At the HSE level, S3ScSeSiTl (P2_1) shows a calculated E_g (direct) of 3.05 eV and a calculated E_g (with SOC) of 2.80 eV.
According to HSE, Ba5O28Ru9 (P1) has a calculated E_g (direct) of 1.90 eV.
According to HSE, Pr5As2O10Cl (C2/m) (remark: 4f levels left out) has a calculated E_g (direct) of 4.47 eV and a calculated E_g (with SOC) of 4.42 eV.
According to HSE, CCaN13Si8Y3 (P3) has a calculated E_g (direct) of 4.50 eV and a calculated E_g (with SOC) of 4.36 eV.